Computed values

Formula, Symmetry, System, Functional, Result
ordered CuInS₁.₅Se₀.₅, C2, (001) plane strained biaxially by -1%, DFT-PBEsol, volume 21.4 Å³ per atom
Sc₈O₈STe₃, P4/mmm, -, DFT-PBEsol, formation energy -2.86 eV per atom